Calculated properties

We ran PBE on fcc lanthanum trihydride and found that its formation energy per atom is -0.6 eV/atom. When ordered In₀.₅Ga₀.₅Se (P2/m, no. 10) is calculated with SevenNet-l3i5 (machine-learned potential), the G_VRH is 20.11 GPa, the Young's modulus (Voigt–Reuss–Hill average) is 52.16 GPa, the highest Γ-point phonon frequency of the simulation cell is 143.5 cm-1, the Poisson's ratio νH in the Hill approximation is 0.297, the polycrystalline P-wave velocity is 3.461 km s⁻¹ and the transverse elastic wave velocity in the polycrystal is 1.860 km s⁻¹. When MoTa2VO8 (Cm) is calculated with PBE, the average volume per atom is 13 A^3/atom. In the lab, HfO2 (phase not stated) shows a smallest direct gap of 5.9 eV. We ran PBE on orthorhombic-I hafnium oxide and found that its calculated minimum direct energy gap is 4.058 eV. We ran HSE06@PBE on a (110)-oriented film of lead selenide (PbSe) (t ≈ 13 Å, outermost Pb atoms replaced with Ge) and found that its calculated bandgap energy is 1.0 eV. We ran PBE on AuGa₂ (Fm3̄m, no. 225) and found that its electronic DOS in a window of about ±0.2 eV centered on the Fermi energy is 0.301 states/eV per atom and its mean Fermi speed is 11.75 10⁵ m/s. When a neutral Ge vacancy in C54 TiGe2 (Fddd) (36-atom cell, Ge-rich) is calculated with r²SCAN+D3(BJ)-ATM (remark: doubtful: it includes the strain energy of another functional's geometry), the E_f is 1.6 eV. We ran PBE on the Al_Cd defect (site 1 of 3) in ordered Cd₀.₇₅Zn₀.₂₅Se (P3m1, no. 156) (8.33% Al substitution) (remark: doubtful: the cell isn't fully relaxed) and found that its calculated maximum gap around the Fermi energy is 0.499 eV and its calculated highest occupied to lowest unoccupied eigenvalue gap is 0.000 eV. We ran PBEsol on HfGeSi4N8 (I-4) and found that its ⟨ε∞⟩ is 5.515, its directionally averaged long-wavelength refractive index is 2.348 and its optical birefringence (extraordinary minus ordinary) is 0.002. When the InScAl₂O₆(001) surface (P2₁/c, no. 14) (d_slab = 5.1 Å) is calculated with vdW-DF-cx (remark: doubtful: it includes the strain energy of another functional's geometry), the specific surface energy is 1.3 J/m2. When the V_As[0] defect (site 4 of 6) in GaB₅As₆ (Cm, no. 8) (36-atom host supercell, chemical potentials taken from the elemental phases) is calculated with PBE, the E_f is 4.8 eV. We ran r²SCAN on the Pb₄TeSSe₂(110) surface (P4mm, no. 99) (d_slab = 9.2 Å) and found that its ionisation energy is 4.4 eV. We ran PBE on the PbSiC₂(112̄0) surface (P3m1, no. 156) (d_slab = 3.4 Å) and found that its electron affinity (EA) is 4.2 eV. When the (10-11) surface of Ga3Ge2 (R-3m) (7.9 Å film) is calculated with PET-OMAD-S (machine-learned potential), the specific surface energy is 0.5 J/m2. When the SnGe₅(010) surface (Imm2, no. 44) (d_slab = 6.2 Å, hydrogen termination) is calculated with PBEsol, the ionisation energy is 4.3 eV. We ran PBEsol on a neutral N-on-C antisite in HfZr2CN2 (P-3m1) (24-atom cell) and found that its mean radial shift ⟨Δr⟩ of the defect's first neighbours (negative if inward) is 0.006 Å and its max. displacement of host atoms is 0.019 Å. When an isolated sheet of ordered NiSe₀.₅Te₀.₅ (P4mm, no. 99) (3-layer) is calculated with r²SCAN (remark: doubtful), the WF is 5.1 eV. When the S_W[0] defect in ordered W₀.₅Mo₀.₅S₂ (P3̄m1, no. 164) (48-atom host supercell, chemical potentials taken from the elemental phases) is calculated with PET-OMAD-S+D3(BJ) (machine-learned potential), the E_f is 5.3 eV. When Ge substituting for As in FeAs2 (Pnnm) (1 in 16) is calculated with PBEsol (remark: doubtful), the total spin moment per cell is 0.383 μB and the largest atomic spin magnetic moment is 0.088 μB. We ran PBE on Zn substituting for Pt in orthorhombic PtSi (Pnma) (1 in 16) and found that its electronic DOS in a window of about ±0.4 eV centered on the Fermi energy is 0.274 states/eV per atom. We ran MACE-MPA-0+D3(BJ) (machine-learned potential) on TiSiO4 (Cmmm) and found that its G_VRH is 158.1 GPa and its Young's modulus (Voigt–Reuss–Hill average) is 395.1 GPa. We ran PBEsol on the O_N defect in calcium diazenide (CaN₂) (I4/mmm, no. 139) (1 out of 16) and found that its electronic DOS in a window of about ±0.4 eV centered on the Fermi energy is 0.457 states/eV per atom. We ran PBE+D3(BJ) on an isolated sheet of 3R-tungsten disulfide (1L nanosheet) and found that its cleavage energy is 0.5 J/m2. We ran PBE on the Cs₂PdI₂F₄(100) surface (C2/m, no. 12) (d_slab = 4.4 Å) and found that its ionisation energy is 5.3 eV.